Calculated properties

With PBEsol+D3, we obtain for the point defect Al_Si in orthorhombic SiSe2 (Ibam, No. 72) (8.33% Al-doped, under +1% (100) epitaxial strain) (remark: doubtful: the moment doesn't fit the electron count, so bands are partly filled on this k-mesh) a net spin magnetic moment per cell of 0.602 Bohr magnetons and a highest spin moment of any atom of 0.077 Bohr magnetons.
Calculations on the point defect Sn_Al (site 2 of 3) in ordered Al1.5Ga0.5O3 (R3, No. 146) (16.7% Sn doping) with LAK (remark: doubtful) yield a net spin magnetic moment per cell of 0.047 Bohr magnetons and a highest spin moment of any atom of 0.018 Bohr magnetons.